Computed values

[r²SCAN+U] WMo2O6 [No. 60]: B0 = 205 GPa
[LDA] AgRh2Ir3Sb4Te2Se6 [No. 147]: D_calc = 9.66 g/cm^3, density of states at the Fermi energy = 0.09 per eV per atom